Calculated properties

PET-OMat-S (machine-learned potential) run on CaIrO3-type MgGeO3, Pb-on-Ge substitution (PbGe), substitution level 1/6 finished: substitutional energy = 3.19 eV
r2SCAN run on Pb3SnSe3Te in Amm2, Na substituting for Pb (next to 4 Se and 2 Te), 1 in 12 finished: substitutional energy = -0.77 eV
r2SCAN run on Hf5Fe2Au in #140, Nb-on-Hf substitution (NbHf) (14-fold site), substitution level 1/20 finished: substitutional energy = 0.60 eV
LDA run on In4Al3Sb7 in #44, Cd-on-In substitution (CdIn) (site 2 of 2), substitution level 1/8 finished: substitutional energy = 0.56 eV
MS-PBEl run on RhInBi in #216, Ir-on-Rh substitution (IrRh), substitution level 1/8 (remark: doubtful: it includes the strain energy of another functional's geometry) finished: substitutional energy = 0.65 eV
HSE06 run on Cu2ZnSiSe4 in Pmn21, Cd substituting for Zn, 1 in 4 (remark: doubtful: it includes the strain energy of another functional's geometry) finished: substitutional energy = 0.20 eV
optB88-vdW run on Ti3Pt in #223, Ta-on-Ti substitution (TaTi), substitution level 1/24 (remark: doubtful: it includes the strain energy of another functional's geometry) finished: substitutional energy = 0.20 eV
MACE-MPA-0 (machine-learned potential) run on L12 VCo3, Pt-on-Co substitution (Pt_Co), substitution level 1/24 finished: substitutional energy = -0.28 eV
PBEsol run on Mg3La3AuIn2 in #157, Hg-on-In substitution (HgIn), substitution level 1/12 finished: substitutional energy = -0.01 eV
TM run on ordered W0.5Mo0.5Se0.5Te1.5, Bi-on-Te substitution (BiTe) (site 1 of 3) in a sheet, substitution level 1/18 (remark: doubtful: it includes the strain energy of another functional's geometry) finished: substitutional energy = 1.57 eV
LDA run on CuZnAs in #216, Ga-on-Zn substitution (GaZn), substitution level 1/8 (remark: doubtful: it includes the strain energy of another functional's geometry) finished: substitutional energy = 0.09 eV
PET-OMat-S (machine-learned potential) run on B2 CoAl, Ru-on-Co substitution (RuCo), substitution level 1/16 finished: substitutional energy = -0.21 eV
HSE06 run on InS, Ge-on-In substitution (GeIn) in a sheet, substitution level 1/18 (remark: doubtful: it includes the strain energy of another functional's geometry) finished: substitutional energy = 1.88 eV
SevenNet-0 (machine-learned potential) run on Pt2Si in I4/mmm, Pb substituting for Pt, 1 in 16 (remark: doubtful: it relaxed to a cell whose proportions differ from the given one's by over 8%) finished: substitutional energy = 3.03 eV
r2SCAN run on GdAlO3 perovskite, Zn-on-Al substitution (ZnAl), substitution level 1/8 finished: substitutional energy = 6.62 eV
PBEsol run on LaZnC in C2/m, Al substituting for Zn, 1 in 8 finished: substitutional energy = -0.13 eV